Formula  Symmetry  Functional  Remark  Result  experiment
BeZnTe2  Pmn21  r2SCAN  -  calculated density 5.368 g/cm³; avg. NN distance r_NN 2.493 angstrom; lattice parameter a 4.157 angstrom; cell length b 8.341 angstrom; c-axis length 5.882 angstrom; shortest Zn–X distance (X any atom) 2.618 angstrom  -
ScInZn2Rh2O8  C2/m  HSE06  -  calculated density 6.413 g/cm³; avg. NN distance r_NN 2.020 angstrom; lattice parameter a 10.38 angstrom; cell length b 6.126 angstrom; c-axis length 6.165 angstrom; cell angle beta (conventional cell) 124.4 degrees  -
MoRu  Pmma  PBEsol  -  calculated density 11.41 g/cm³; avg. NN distance r_NN 2.670 angstrom; lattice parameter a 4.366 angstrom; cell length b 2.783 angstrom; c-axis length 4.718 angstrom; average Ru-site bond length (12 nearest neighbors) 2.729 angstrom  -
LuSc2AlO6  R3  r2SCAN  -  calculated density 5.706 g/cm³; avg. NN distance r_NN 1.991 angstrom; lattice parameter a 5.269 angstrom; c-axis length 14.09 angstrom; mean Sc–neighbor distance (6 nearest neighbors) 2.131 angstrom; mean Al–neighbor distance (6 nearest neighbors) 1.956 angstrom  -
VMnIrPt  Pmmm  PBEsol  doubtful  calculated density 15.45 g/cm³; avg. NN distance r_NN 2.635 angstrom; lattice parameter a 3.701 angstrom; cell length b 3.752 angstrom; c-axis length 3.816 angstrom; average Mn-site bond length (12 nearest neighbors) 2.656 angstrom  -
Ga2SbSe  R-3m  PBEsol  -  calculated density 6.543 g/cm³; avg. NN distance r_NN 2.767 angstrom; lattice parameter a 3.880 angstrom; c-axis length 19.87 angstrom; average Ga-site bond length (6 nearest neighbors) 2.786 angstrom  -
CrNi  P4/mmm  r2SCAN  -  calculated density 8.534 g/cm³; avg. NN distance r_NN 2.404 angstrom; lattice parameter a 2.404 angstrom; c-axis length 3.728 angstrom; average Cr-site bond length (12 nearest neighbors) 2.483 angstrom  -
Ti2NbMoAl4  Pmmm  r2SCAN  -  calculated density 5.132 g/cm³; avg. NN distance r_NN 2.743 angstrom; lattice parameter a 3.678 angstrom; cell length b 4.071 angstrom; c-axis length 8.484 angstrom; average Mo-site bond length (12 nearest neighbors) 2.796 angstrom  -
Al6CuNi5  Immm  PBEsol  -  calculated density 5.181 g/cm³; avg. NN distance r_NN 2.428 angstrom; lattice parameter a 4.939 angstrom; cell length b 8.011 angstrom; c-axis length 8.407 angstrom; mean Cu–neighbor distance (10 nearest neighbors) 2.463 angstrom  -
CdHg3Sn4S4  Cm  PBEsol  -  calculated density 7.194 g/cm³; avg. NN distance r_NN 2.703 angstrom; lattice parameter a 12.58 angstrom; cell length b 8.021 angstrom; c-axis length 7.009 angstrom; cell angle beta (conventional cell) 120.7 degrees  -
hexagonal tantalum disilicide  -  r2SCAN  -  calculated density 9.108 g/cm³; avg. NN distance r_NN 2.567 angstrom; lattice parameter a 4.779 angstrom; c-axis length 6.556 angstrom; average Ta-site bond length (10 nearest neighbors) 2.697 angstrom  density 9140 kg/m³ (C40), a = 4.77, c = 6.55 Å (C40)
TiMoGeC3  P3m1  r2SCAN  -  calculated density 5.525 g/cm³; avg. NN distance r_NN 2.006 angstrom; lattice parameter a 3.345 angstrom; average Ge-site bond length (4 nearest neighbors) 2.023 angstrom  -